First-principles data

Q: What does PET-OMat-S (machine-learned potential) give for a neutral Ga-on-As antisite (site 2 of 4) in ordered In<sub>0.6</sub>Ga<sub>0.4</sub>P<sub>0.2</sub>As<sub>0.8</sub> (space group No. 8) (pure-element reservoirs, 30-atom supercell)?
A: The energy of formation is 1.8 eV.

Q: What does PET-MAD-S 1.6 (machine-learned potential) give for a neutral vacant Ti site in TiAlNb<sub>2</sub>C<sub>4</sub> (space group No. 2) (pure-element reservoirs, 32-atom supercell)?
A: The energy of formation is 7.7 eV.

Task: estimate the PBEsol result for a neutral Zn-on-Pd antisite in Zr<sub>2</sub>PdZn<sub>2</sub> (space group No. 127) (pure-element reservoirs, 30-atom supercell).
Answer: energy of formation 0.7 eV

Q: What does r2SCAN give for a neutral Nb vacancy in Ti3Ta4NbC4 (space group P3m1) (48-atom cell, from the pure elements)?
A: The energy of formation is 4.9 eV.

Q: What does r2SCAN+D3(BJ) give for a neutral vacant Ga site (site 1 of 3) in Sr<sub>3</sub>Ga<sub>3</sub>N<sub>5</sub> (space group No. 2) (pure-element reservoirs, 44-atom supercell)?
A: The energy of formation is 5.5 eV.

Q: What does r2SCAN-L give for a neutral Ge-on-Pd antisite in YPdZnGe<sub>2</sub> (space group No. 119) (pure-element reservoirs, 25-atom supercell) (remark: doubtful: it includes the strain energy of another functional's geometry)?
A: The energy of formation is 3.1 eV.

Task: estimate the SCAN result for a neutral As vacancy in Ba2GaAsO (space group P-1) (30-atom cell, from the pure elements) (remark: doubtful: it includes the strain energy of another functional's geometry).
Answer: energy of formation 3.1 eV

Q: What does r2SCAN give for a neutral Si-on-Pt antisite in Pt<sub>4</sub>GaSi (space group No. 123) (pure-element reservoirs, 24-atom supercell)?
A: The energy of formation is 2.4 eV.

Task: estimate the LDA result for neutral interstitial Se in ordered Sn<sub>0.125</sub>Ge<sub>0.875</sub>Se<sub>0.875</sub>Te<sub>0.125</sub> (space group No. 25) (pure-element reservoirs, 32-atom supercell) (remark: doubtful: it includes the strain energy of another functional's geometry).
Answer: energy of formation 1.2 eV

Task: estimate the LAK result for a neutral vacant Fe site in calcite-type FeBO<sub>3</sub> (pure-element reservoirs, 40-atom supercell) (remark: doubtful: it includes the strain energy of another functional's geometry).
Answer: energy of formation 8.1 eV

Task: estimate the PBEsol result for a neutral Te vacancy (site 3 of 3) in Cd2Hg2STe3 (space group P1) (32-atom cell, from the pure elements).
Answer: energy of formation 1.6 eV

Q: What does PBEsol give for a neutral O interstitial in NiCu3 (space group C2/m) (32-atom cell, Ni-rich)?
A: The energy of formation is 0.4 eV.

Q: What does PET-OMat-S (machine-learned potential) give for a neutral Zn interstitial defect in Cu<sub>3</sub>AsS<sub>4</sub> (space group No. 215) (pure-element reservoirs, 32-atom supercell) (remark: doubtful: a label or description may not fit the structure that was computed)?
A: The energy of formation is 0.2 eV.

Task: estimate the HSE06 result for a neutral vacant Rb site (10-fold site) in Rb<sub>5</sub>CoTeO<sub>2</sub> (space group No. 123) (pure-element reservoirs, 36-atom supercell) (remark: doubtful: it includes the strain energy of another functional's geometry).
Answer: energy of formation 1.4 eV

Q: What does vdW-DF2 give for a neutral vacant Ga site (site 3 of 3) in In<sub>2</sub>Ga<sub>3</sub>Al<sub>2</sub>Sb<sub>7</sub> (space group No. 44) (pure-element reservoirs, 28-atom supercell)?
A: The energy of formation is 2.0 eV.

Task: estimate the vdW-DF-cx result for a neutral vacant Y site in Y<sub>2</sub>Ir<sub>4</sub>CuP<sub>3</sub> (space group No. 115) (pure-element reservoirs, 40-atom supercell) (remark: doubtful: it includes the strain energy of another functional's geometry).
Answer: energy of formation 5.1 eV

Task: estimate the r2SCAN result for a neutral Ni-on-Zn antisite in RhNiZn<sub>2</sub> (space group No. 123) (pure-element reservoirs, 32-atom supercell).
Answer: energy of formation 1.1 eV

Q: What does r2SCAN+D3(BJ)-ATM give for a neutral In vacancy (site 6 of 6) in In6N3PAs2 (space group Cm) (36-atom cell, from the pure elements)?
A: The energy of formation is 2.9 eV.

Q: What does LDA give for a neutral vacant Mo site in Ta<sub>3</sub>Mo (space group No. 225) (Ta-rich limit, 32-atom supercell) (remark: doubtful: it includes the strain energy of another functional's geometry)?
A: The energy of formation is 4.2 eV.

Task: estimate the MACE-MPA-0 (machine-learned potential) result for a neutral Ce vacancy (14-fold site) in Ce5Fe2B6 (space group R-3m) (52-atom cell, from the pure elements) (remark: doubtful: it relaxed to a cell whose proportions differ from the given one's by over 8%).
Answer: energy of formation 0.8 eV

Q: What does r2SCAN give for a neutral vacant Pt site (next to 7 Ag and 5 Pt) in Pt<sub>5</sub>Ag<sub>6</sub> (space group No. 8) (Ag-rich limit, 33-atom supercell)?
A: The energy of formation is 1.3 eV.

Q: What does MS-PBEl give for a neutral vacant Ru site in RuIr<sub>5</sub> (space group No. 65) (Ru-rich limit, 36-atom supercell) (remark: doubtful: it includes the strain energy of another functional's geometry)?
A: The energy of formation is 2.6 eV.

Task: estimate the HSE06 result for a neutral Nb-on-Ni antisite in Nb<sub>3</sub>Ni (space group No. 223) (Ni-rich limit, 32-atom supercell) (remark: doubtful: it includes the strain energy of another functional's geometry).
Answer: energy of formation 0.5 eV

Task: estimate the PBEsol result for a neutral Mg-on-In antisite (next to 4 In and 8 Mg) in Mg4In3Ga2 (space group C2/m) (36-atom cell, from the pure elements).
Answer: energy of formation 0.1 eV